Simulation summary

[r²SCAN+rVV10] Ce2SeCl2 [R-3m]: Drude plasma frequency = 1.91 eV, square root of the mean-square Fermi velocity = 2.47 ×10⁵ m/s, ρ0 × λ = 35.7 ×10⁻¹⁶ Ω m², minimum unscreened plasma frequency = 0.16 eV, largest intraband plasma frequency = 2.33 eV, resistivity × MFP along the best axis = 23.9 ×10⁻¹⁶ Ω m²
[r²SCAN] hexagonal BaPt4In6 [P-6m2]: Drude plasma frequency = 4.76 eV, square root of the mean-square Fermi velocity = 7.36 ×10⁵ m/s, ρ0 × λ = 17.2 ×10⁻¹⁶ Ω m², minimum unscreened plasma frequency = 3.51 eV, largest intraband plasma frequency = 6.57 eV, resistivity × MFP along the best axis = 9.73 ×10⁻¹⁶ Ω m²
[r²SCAN] Ca6Ag5Ga [Cmmm]: Drude plasma frequency = 4.44 eV, square root of the mean-square Fermi velocity = 5.41 ×10⁵ m/s, ρ0 × λ = 14.9 ×10⁻¹⁶ Ω m², minimum unscreened plasma frequency = 4.01 eV, largest intraband plasma frequency = 5.10 eV, resistivity × MFP along the best axis = 12.2 ×10⁻¹⁶ Ω m²
[r²SCAN] rhombohedral Sc4PdZn2In [R-3m]: Drude plasma frequency = 3.68 eV, square root of the mean-square Fermi velocity = 4.12 ×10⁵ m/s, ρ0 × λ = 16.4 ×10⁻¹⁶ Ω m², minimum unscreened plasma frequency = 3.66 eV, largest intraband plasma frequency = 3.74 eV, resistivity × MFP along the best axis = 16.1 ×10⁻¹⁶ Ω m²
[r²SCAN+rVV10] La6P2TeSe3 [C2/m]: Drude plasma frequency = 3.02 eV, square root of the mean-square Fermi velocity = 5.01 ×10⁵ m/s, ρ0 × λ = 28.6 ×10⁻¹⁶ Ω m², minimum unscreened plasma frequency = 2.62 eV, largest intraband plasma frequency = 3.54 eV, resistivity × MFP along the best axis = 22.0 ×10⁻¹⁶ Ω m²
[r²SCAN+rVV10] orthorhombic Sr2MnAlSe5 [Cmc21]: Drude plasma frequency = 1.35 eV, square root of the mean-square Fermi velocity = 2.11 ×10⁵ m/s, ρ0 × λ = 63.2 ×10⁻¹⁶ Ω m², minimum unscreened plasma frequency = 1.15 eV, largest intraband plasma frequency = 1.56 eV, resistivity × MFP along the best axis = 47.8 ×10⁻¹⁶ Ω m²
[r²SCAN] MgNi2-type TaZn2: Drude plasma frequency = 2.77 eV, square root of the mean-square Fermi velocity = 3.92 ×10⁵ m/s, ρ0 × λ = 27.4 ×10⁻¹⁶ Ω m², minimum unscreened plasma frequency = 2.69 eV, largest intraband plasma frequency = 2.94 eV, resistivity × MFP along the best axis = 23.9 ×10⁻¹⁶ Ω m²
[r²SCAN+U] Sr2FeZrO6 [P4/mmm]: Drude plasma frequency = 2.10 eV, square root of the mean-square Fermi velocity = 5.88 ×10⁵ m/s, ρ0 × λ = 66.2 ×10⁻¹⁶ Ω m², minimum unscreened plasma frequency = 1.46 eV, largest intraband plasma frequency = 2.35 eV, resistivity × MFP along the best axis = 53.1 ×10⁻¹⁶ Ω m²
[r²SCAN] MgNi3Sn3 [R-3]: Drude plasma frequency = 4.40 eV, square root of the mean-square Fermi velocity = 6.33 ×10⁵ m/s, ρ0 × λ = 17.0 ×10⁻¹⁶ Ω m², minimum unscreened plasma frequency = 4.30 eV, largest intraband plasma frequency = 4.58 eV, resistivity × MFP along the best axis = 14.3 ×10⁻¹⁶ Ω m²
[r²SCAN] orthorhombic TaMo3 [Imma]: Drude plasma frequency = 6.39 eV, square root of the mean-square Fermi velocity = 7.89 ×10⁵ m/s, ρ0 × λ = 10.2 ×10⁻¹⁶ Ω m², minimum unscreened plasma frequency = 5.40 eV, largest intraband plasma frequency = 7.07 eV, resistivity × MFP along the best axis = 8.26 ×10⁻¹⁶ Ω m²
[r²SCAN] rhombohedral Y2V2Co15 [R-3m]: Drude plasma frequency = 2.18 eV, square root of the mean-square Fermi velocity = 1.87 ×10⁵ m/s, ρ0 × λ = 24.2 ×10⁻¹⁶ Ω m², spin polarisation of the current = 42 %
[r²SCAN] tetragonal TaRh3Al2 [P4/mmm]: Drude plasma frequency = 5.37 eV, square root of the mean-square Fermi velocity = 7.28 ×10⁵ m/s, ρ0 × λ = 12.8 ×10⁻¹⁶ Ω m², minimum unscreened plasma frequency = 5.12 eV, largest intraband plasma frequency = 5.49 eV, resistivity × MFP along the best axis = 11.5 ×10⁻¹⁶ Ω m²
[r²SCAN] tetragonal Rh6PdPt2 [P42/mnm]: Drude plasma frequency = 5.97 eV, square root of the mean-square Fermi velocity = 3.50 ×10⁵ m/s, ρ0 × λ = 5.31 ×10⁻¹⁶ Ω m², minimum unscreened plasma frequency = 5.93 eV, largest intraband plasma frequency = 6.05 eV, resistivity × MFP along the best axis = 5.16 ×10⁻¹⁶ Ω m²
[r²SCAN] orthorhombic Pd5CuAl6 [Cmmm]: Drude plasma frequency = 6.81 eV, square root of the mean-square Fermi velocity = 9.80 ×10⁵ m/s, ρ0 × λ = 10.8 ×10⁻¹⁶ Ω m², minimum unscreened plasma frequency = 6.38 eV, largest intraband plasma frequency = 7.07 eV, resistivity × MFP along the best axis = 10.1 ×10⁻¹⁶ Ω m²
[r²SCAN+rVV10] monoclinic Y6Te3SeS2 [C2/m]: Drude plasma frequency = 2.57 eV, square root of the mean-square Fermi velocity = 4.66 ×10⁵ m/s, ρ0 × λ = 37.0 ×10⁻¹⁶ Ω m², minimum unscreened plasma frequency = 1.24 eV, largest intraband plasma frequency = 3.06 eV, resistivity × MFP along the best axis = 26.3 ×10⁻¹⁶ Ω m²
[r²SCAN] orthorhombic Mg11Au4In9 [Cmmm]: Drude plasma frequency = 5.91 eV, square root of the mean-square Fermi velocity = 9.04 ×10⁵ m/s, ρ0 × λ = 13.6 ×10⁻¹⁶ Ω m², minimum unscreened plasma frequency = 5.14 eV, largest intraband plasma frequency = 7.13 eV, resistivity × MFP along the best axis = 10.3 ×10⁻¹⁶ Ω m²
[r²SCAN] VNiRuPt [Pmmm]: Drude plasma frequency = 4.75 eV, square root of the mean-square Fermi velocity = 4.36 ×10⁵ m/s, ρ0 × λ = 10.4 ×10⁻¹⁶ Ω m², minimum unscreened plasma frequency = 4.56 eV, largest intraband plasma frequency = 5.01 eV, resistivity × MFP along the best axis = 9.97 ×10⁻¹⁶ Ω m²
[r²SCAN] orthorhombic CrTh2N3 [Immm]: Drude plasma frequency = 2.45 eV, square root of the mean-square Fermi velocity = 5.26 ×10⁵ m/s, ρ0 × λ = 43.6 ×10⁻¹⁶ Ω m², minimum unscreened plasma frequency = 0.84 eV, largest intraband plasma frequency = 3.34 eV, resistivity × MFP along the best axis = 25.0 ×10⁻¹⁶ Ω m²
[r²SCAN] orthorhombic CaCoN3 [Pmma]: Drude plasma frequency = 2.21 eV, square root of the mean-square Fermi velocity = 3.06 ×10⁵ m/s, ρ0 × λ = 33.5 ×10⁻¹⁶ Ω m², minimum unscreened plasma frequency = 2.09 eV, largest intraband plasma frequency = 2.30 eV, resistivity × MFP along the best axis = 31.8 ×10⁻¹⁶ Ω m²
[r²SCAN] tetragonal YHfAu4 [P4/mmm]: Drude plasma frequency = 3.86 eV, square root of the mean-square Fermi velocity = 6.63 ×10⁵ m/s, ρ0 × λ = 22.5 ×10⁻¹⁶ Ω m², minimum unscreened plasma frequency = 2.23 eV, largest intraband plasma frequency = 4.45 eV, resistivity × MFP along the best axis = 17.0 ×10⁻¹⁶ Ω m²
[r²SCAN] cubic Laves phase NpFe2: Drude plasma frequency = 2.93 eV, square root of the mean-square Fermi velocity = 1.92 ×10⁵ m/s, ρ0 × λ = 14.2 ×10⁻¹⁶ Ω m², spin polarisation of the current = 7 %
[r²SCAN] tetragonal Y5Ru4Ga [P4/mmm]: Drude plasma frequency = 5.60 eV, square root of the mean-square Fermi velocity = 6.55 ×10⁵ m/s, ρ0 × λ = 10.6 ×10⁻¹⁶ Ω m², minimum unscreened plasma frequency = 4.66 eV, largest intraband plasma frequency = 6.02 eV, resistivity × MFP along the best axis = 9.25 ×10⁻¹⁶ Ω m²
[r²SCAN] NaTl-type LiCd: Drude plasma frequency = 7.50 eV, square root of the mean-square Fermi velocity = 11.3 ×10⁵ m/s, ρ0 × λ = 10.1 ×10⁻¹⁶ Ω m²
[r²SCAN] monoclinic Zn2In3Ga7 [P2/m]: Drude plasma frequency = 7.28 eV, square root of the mean-square Fermi velocity = 10.5 ×10⁵ m/s, ρ0 × λ = 10.4 ×10⁻¹⁶ Ω m², minimum unscreened plasma frequency = 6.28 eV, largest intraband plasma frequency = 7.93 eV, resistivity × MFP along the best axis = 9.19 ×10⁻¹⁶ Ω m²
[r²SCAN] tetragonal Sr2Cu3AgAs4 [P-4m2]: Drude plasma frequency = 4.25 eV, square root of the mean-square Fermi velocity = 5.97 ×10⁵ m/s, ρ0 × λ = 18.1 ×10⁻¹⁶ Ω m², minimum unscreened plasma frequency = 2.27 eV, largest intraband plasma frequency = 4.95 eV, resistivity × MFP along the best axis = 13.6 ×10⁻¹⁶ Ω m²
[r²SCAN] monoclinic Ni8SbAs2 [C2/m]: Drude plasma frequency = 3.33 eV, square root of the mean-square Fermi velocity = 3.39 ×10⁵ m/s, ρ0 × λ = 15.9 ×10⁻¹⁶ Ω m², minimum unscreened plasma frequency = 2.83 eV, largest intraband plasma frequency = 4.12 eV, resistivity × MFP along the best axis = 10.6 ×10⁻¹⁶ Ω m²
[r²SCAN] tetragonal FeRh2 [I41/amd]: Drude plasma frequency = 3.95 eV, square root of the mean-square Fermi velocity = 3.07 ×10⁵ m/s, ρ0 × λ = 10.7 ×10⁻¹⁶ Ω m², minimum unscreened plasma frequency = 2.64 eV, largest intraband plasma frequency = 4.46 eV, resistivity × MFP along the best axis = 8.51 ×10⁻¹⁶ Ω m²
[r²SCAN] Ba3Ir2O7 [I4/mmm]: Drude plasma frequency = 2.67 eV, square root of the mean-square Fermi velocity = 3.13 ×10⁵ m/s, ρ0 × λ = 22.6 ×10⁻¹⁶ Ω m², minimum unscreened plasma frequency = 0.18 eV, largest intraband plasma frequency = 3.27 eV, resistivity × MFP along the best axis = 15.1 ×10⁻¹⁶ Ω m²
[r²SCAN] tetragonal Ru2GaGe [P4/mmm]: Drude plasma frequency = 6.96 eV, square root of the mean-square Fermi velocity = 7.04 ×10⁵ m/s, ρ0 × λ = 8.96 ×10⁻¹⁶ Ω m², minimum unscreened plasma frequency = 6.65 eV, largest intraband plasma frequency = 7.11 eV, resistivity × MFP along the best axis = 8.74 ×10⁻¹⁶ Ω m²
[r²SCAN] Y4PtS3 [Cmmm]: Drude plasma frequency = 2.95 eV, square root of the mean-square Fermi velocity = 4.11 ×10⁵ m/s, ρ0 × λ = 24.6 ×10⁻¹⁶ Ω m², minimum unscreened plasma frequency = 2.65 eV, largest intraband plasma frequency = 3.32 eV, resistivity × MFP along the best axis = 20.5 ×10⁻¹⁶ Ω m²
[r²SCAN] monoclinic La2PtSn3 [Cm]: Drude plasma frequency = 1.68 eV, square root of the mean-square Fermi velocity = 2.90 ×10⁵ m/s, ρ0 × λ = 53.2 ×10⁻¹⁶ Ω m², minimum unscreened plasma frequency = 1.56 eV, largest intraband plasma frequency = 1.90 eV, resistivity × MFP along the best axis = 43.2 ×10⁻¹⁶ Ω m²
[r²SCAN] SrPdSn [Pnma]: Drude plasma frequency = 3.34 eV, square root of the mean-square Fermi velocity = 5.34 ×10⁵ m/s, ρ0 × λ = 24.7 ×10⁻¹⁶ Ω m², minimum unscreened plasma frequency = 2.93 eV, largest intraband plasma frequency = 3.63 eV, resistivity × MFP along the best axis = 20.7 ×10⁻¹⁶ Ω m²